Computed values

Task: estimate the DD-PBE0 on HSE06 geometries result for Ta on Hf's site next to interstitial N in monoclinic HfO2 (P21/c) (charge -3, spin 1/2, about C1 symmetry, nucleus: Ta with 6 O at 1.98 to 2.33 Å and 1 N at 2.10 Å, part of the defect and with the most spin) (remark: transition-metal guests' couplings missed their lab check; much of the isotropic part may be the PAW potential's error; the PAW potential made test molecules' isotropic parts too large; the orbital term is left out, and may be large; the isotropic part lacks core polarization).
Answer: isotropic ¹⁸¹Ta hyperfine coupling a -400 MHz